First-principles data

- SrAl4O7 (space group C2/c), electrons: HSE06 + spin-orbit coupling Seebeck coefficient at 600 K (doping 1e+18 per cm³) -475 μV/K, Seebeck coefficient at 600 K (doping 1e+19 per cm³) -280 μV/K, Seebeck coefficient at 600 K (doping 1e+20 per cm³) -111 μV/K